Simulation summary

Interstitial H next to a vacancy of Ti in TiSi2 (Fddd) (with a the shortest axis and c the longest) was studied in DFT (r2SCAN) (remark: not checked against measurements), where its relative formation energy of H (most stable site = 0) under extreme Ti-rich conditions, at which a native defect forms at no energy cost equals 3.85 eV, its relative formation energy of H (most stable site = 0) under extreme Si-rich conditions, at which a native defect forms at no energy cost equals 0.19 eV and its formation energy above that of the most favorable H site, for chemical potentials at the middle of their allowed range equals 2.02 eV.
The hydrogen-vacancy pair (H_{i}–V_{Ta}) in tantalum disilicide (P6_222, #180) was studied in RPBE (remark: not checked against measurements), where its relative formation energy of H (most stable site = 0) under extreme Ta-rich conditions, at which a native defect forms at no energy cost equals 3.42 eV, its relative formation energy of H (most stable site = 0) under extreme Si-rich conditions, at which a native defect forms at no energy cost equals 0.00 eV and its formation energy above that of the most favorable H site, for chemical potentials at the middle of their allowed range equals 1.35 eV.